1. 3C-carborundum [F-43m], Br_C, defects of charge +1, ignoring scattering from mobile carriers: r2SCAN + T-matrix and Boltzmann transport (remark: this method missed its lab check on dopants that give free carriers; the defect's scattering is probably a little low; may not be converged in the phonon mesh; rough, as it's largely extrapolated to long waves) kL (300 K, defect conc. 1e21 cm⁻³) 75.4 W/(m·K)